First-principles data

clean NiAl(110) surface, Br atom (bonded to 2 Ni and Al of the surface) of reacted SiBr4 (split into Br3Si (on Al and Ni) and Br (on Al and Ni)), coverage 1.08 per nm² by PBEsol ΔSCF on r²SCAN+rVV10 geometries (remark: not checked against measurements; other products may be lower) -> Br 3d5/2 core-level shift (CLS) from Br bound to Si in gas-phase SiBr4 after conversion to the vacuum scale by adding the adsorbate-free surface's work function -2.37 eV
amorphous indium-zinc oxide (1:1 In:Zn), In atom (with a share of the trapped electrons; neighbours O at 2.13, 2.18, 2.21, 2.22 and 2.62 Å; nearest metal In at 2.93 Å; 2.56 Å from the defect) at interstitial H (charge -1; as a hydroxyl; nearest metals Zn at 2.5 Å, In at 2.6 Å, In at 2.7 Å, Zn at 2.8 Å and In at 2.8 Å) by LAK on r²SCAN geometries (remark: such values missed their lab check, which had only other elements; a learned potential made the glass; it may ionize in a larger cell; metals trap two of the electrons, and in HSE06 such forms are almost never as stable as charge +1; includes a lasting rearrangement of the glass; the sign means little, as η is near 1) -> ¹¹⁵In quadrupole coupling C_Q (eQV_zz/h) -232 MHz, EFG asymmetry parameter η 0.92
amorphous In-Ga-Zn oxide (In:Ga:Zn = 4:1:1), Zn atom (bonded to 5 O; 3.91 Å from the defect) at interstitial H (charge +1; as a hydroxyl; nearest metals In at 2.7 Å, Ga at 2.7 Å, In at 2.7 Å, In at 2.8 Å and In at 2.9 Å) by r²SCAN (remark: such values missed their lab check; a learned potential made the glass) -> ⁶⁷Zn NMR quadrupolar coupling parameter C_Q 26.4 MHz, EFG asymmetry parameter η 0.33
Gd,Ta:Hf0.5Zr0.5O2, orthorhombic Pbcn, 3.12% Gd + 3.12% Ta on cation sites, stress-free, one quasi-random Hf15Zr15GdTaO64 cell by HSE06 on r²SCAN+rVV10 geometries (remark: not checked against measurements) -> ΔE relative to the polar Pca2_1 phase 14.7 meV per formula unit
OH-terminated amorphous Al2O3 (7.2 OH nm⁻²), reaction C3H9OSi* + H2 → C3H10OSi + H* at a full inhibitor layer of chlorotrimethylsilane (bound by SiMe3Cl + H* → SiC3H9* + HCl; 2.7 per nm²), 1.11 nm² cell, gas at 10 Pa by transition-state theory on r²SCAN+rVV10 (remark: this method missed its lab check on layers' densities and losses; one patch of a glass that a learned potential made; other bonds change too; the slab has a lower form) -> log10 of the rate constant of the reverse reaction in s⁻¹ at 250 °C 7.9, E_A (Arrhenius) for volatile product desorption at 250 °C 1.14 eV, log10(ν_des / s⁻¹) of the gaseous product at 250 °C 18.4, log10(k_des/s⁻¹) of the gaseous product at 250 °C 7.4
V_O near the a-Al2O3/β-Ga2O3(-201) interface, 0.8 Å into the β-Ga2O3 from interface 2, at a site bonded to 3 Ga by HISS (remark: one site in one model; a metastable level in HSE06; includes a wider rearrangement of the stack; the same calculation in HSE06 missed its lab check) -> defect transition energy (+2/+1) measured upward from the top of the β-Ga2O3 valence band 4.44 eV
gas-phase ligand exchange Ir(acac)(cod) + Si2H6 → IrH(cod) + CH3C(O)CHC(CH3)OSiH2SiH3, acac: acetylacetonate, cod: 1,5-cyclooctadiene by PW6B95-D3(BJ)//ωB97X-D3(BJ) (remark: not checked against measurements) -> H(TS) − ΣH(isolated starting reactants) at 298 K for step 2 of 2 on the singlet path 69.7 kJ mol⁻¹
low quartz (silica), iron at an interstitial site, net spin 4 μB at charge 0 and 3 μB at charge -1 by DD-r²SCAN -> generalised configuration coordinate offset ΔQ between the 0 and -1 charge states 9.25 amu^½ Å, largest atom displacement on changing charge state, 0/-1 1.08 Å
C14 YOs2, r2SCAN structure by LAK -> ballistic-limit conductance per cross-sectional area, current crossing the (0001) plane 0.778 ×10¹⁵ S/m², ballistic-limit conductance per cross-sectional area, current crossing the (10-10) plane 0.595 ×10¹⁵ S/m², ballistic-limit conductance per cross-sectional area, current crossing the (11-20) plane 0.605 ×10¹⁵ S/m², ballistic-limit conductance per cross-sectional area, current crossing the (10-11) plane 0.693 ×10¹⁵ S/m²
monoclinic hafnium oxide, ruthenium at an interstitial site, net spin 1 μB at charge +3 and 2 μB at charge +2 by DD-r²SCAN (remark: a lower electronic state was found; the spin is unsure; such values missed their lab check) -> reorganization energy in charge state +3, from the optimized geometry of charge state +2 1.32 eV, Huang–Rhys factor on the q = +3 potential energy surface, starting from the q = +2 structure 37, accepting-mode phonon energy ħΩ for charge state +3, along the +3/+2 configuration coordinate 31 meV, reorganization energy in charge state +2, from the optimized geometry of charge state +3 2.27 eV, Huang–Rhys factor on the q = +2 potential energy surface, starting from the q = +3 structure 56, accepting-mode phonon energy ħΩ for charge state +2, along the +3/+2 configuration coordinate 38 meV
β-Si3N4(0001) with 6.0 NH2 and 6.0 NH per nm², etch step (*N)2(*NH)SiF + HF(g) + HF(g) → (*N)(*NH)SiF2 + *NH + HF(g) (HF breaking the Si-N back bond (to *N), with a second HF as the proton's relay), 1.50 nm² cell by r²SCAN+rVV10 (remark: the saddle covers only part of the step) -> r(Si-F) at the TS, bond formed 1.65 Å, r(F-H) at the TS, bond formed 0.94 Å, r(N-H) at the TS, bond formed 1.02 Å, F-H interatomic distance at the saddle point, shorter of two bonds the reaction breaks 2.57 Å, F-H distance at the transition state, a bond that the reaction breaks, longer of two 3.73 Å, Si-N separation at the saddle point (bond broken in the reaction) 2.34 Å
gas-phase dissociative electron attachment e⁻ + Hf(NMe2)3(OEt) → Hf(NMe2)2(OEt) + NMe2⁻ by PBE0-D3(BJ)//ωB97X-D3(BJ) (remark: not checked against measurements) -> E_th (thermochemical, 0 K) 3.51 eV
inward carbon diffusion at RuAl(100) (Al-terminated), 1.4 C atoms/nm², from its most stable site up to 2.15 Å deep to that 2.15 to 4.3 Å deep by RPBE on rescaled rev-vdW-DF2 geometries (remark: not checked against measurements) -> overall energy barrier without zero-point correction 1.34 eV
XeF2 adsorbed on the clean p(2×2) Si0.5Ge0.5(100) surface with buckled dimers, coverage 0.82 per nm², reacted: split into Xe (unbound) and 2 × F (on Si), 2 Xe-F bonds opened by HSE06-D3//r²SCAN+rVV10 (remark: the same calculation in r2SCAN+rVV10 missed its lab check; one random arrangement of the alloy) -> reactive adsorption energy E_ads vs. gas-phase adsorbate (more negative = stronger binding) -8.05 eV
trimolybdenum silicide in No. 223, hydrogen at an interstitial site by RPBE (remark: not checked against measurements) -> ΔE_f relative to the most stable H site (Mo-rich limit set by E_f = 0 for a native defect) 0.00 eV, ΔE_f relative to the most stable H site (Si-rich limit set by E_f = 0 for a native defect) 0.00 eV, formation energy above that of the most favorable H site, for chemical potentials at the middle of their allowed range 0.00 eV
2H-tungsten diselenide in No. 194, potassium at an interstitial site, in the growth that favours it most, with chemical potentials relative to the elements of -1.48 eV for K by r²SCAN+rVV10 with HSE06 band edges (remark: a lower state may be missing; not converged with the cell's size; not checked against measurements) -> defect formation energy ΔH_D,q (q = +1, E_F = E_V) 1.91 eV, formation energy (E_F = E_g/2) 2.67 eV
adsorbate-free β-Ga2O3(010), C atom (in C2H3O2; bonded to 2 O and C) of reacted acetic acid (split into C2H3O2 (on Ga) and H (on O)), coverage 0.73 per nm² by PBEsol ΔSCF on r²SCAN+rVV10 geometries (remark: not checked against measurements; the surface is metastable, as it has a lower form; other products may be lower; less sure, as electrons probably drifted into a level that the hole pulls down) -> C 1s binding energy shift relative to C bonded to 2 O and C in gas-phase AcOH -0.25 eV
sphalerite zinc selenide, sodium at an interstitial site, with the pure elements as reservoirs by r²SCAN with HSE06 band edges (remark: a lower state may be missing; not checked against measurements) -> formation energy (E_F = E_g/2) -0.21 eV, most stable charge state with the Fermi level at midgap 1 e
gas-phase reaction AlH(CH3)F → AlF + CH4 by ωB97M-V//PBE0-D3(BJ) (remark: this method missed its lab check on main-group barriers; spin-contaminated) -> ΔH‡ at 298 K for one step 357.5 kJ mol⁻¹
aniline adsorbed on bare MgO(100), coverage 0.71 per nm², intact by rev-vdW-DF2//r²SCAN+rVV10 -> adsorption energy (negative if bound) -0.76 eV
CH3CH2OH* → CH2CH2OH* + H* on Mo(110) already carrying 10.7 × 10¹⁴ F adatoms/cm², 1.12 nm² cell by rev-vdW-DF2 (remark: the layer has a lower arrangement that the search missed; the layer rearranges into a higher form than its reference, and a lower one may exist) -> breaking C-H bond distance at the TS 1.56 Å, imaginary frequency of the transition state (magnitude, rigid slab) 1040 cm⁻¹, net QTAIM charge on the adsorbate in the transition state -0.22 e, ΔE_ZPE‡ for the forward reaction -0.17 eV
AlHCl2 adsorbed on the Al-terminated Al3Ta(110) surface by r²SCAN+rVV10//rev-vdW-DF2 (remark: the same calculation in rev-vdW-DF2 missed its lab check on binding energies) -> harmonic free energy of adsorption at 10 Pa and 200 °C -1.08 eV, harmonic free energy of adsorption at 10 Pa and 300 °C -0.82 eV, harmonic free energy of adsorption at 10 Pa and 400 °C -0.56 eV
germanium dangling bond with three oxygen neighbors close to the interface of nitrided GeO2 with Ge(001), 5.1 Å into the amorphous GeO2 from interface 1, total charge 0, reaction: Ge• + H2 → Ge-H + H by LC-ωPBE (remark: one path at one site in one model; the end was held apart, and is no minimum; not checked against measurements) -> energy of the final state with respect to the neutral dangling bond plus free H2 0.94 eV
CH3C(CH3)OH adsorbed on Cu(111) by optB88-vdW//rev-vdW-DF2 (remark: the same calculation in rev-vdW-DF2 missed its lab check) -> formation energy w.r.t. CH4(g) + H2O(g) + H2(g) 2.67 eV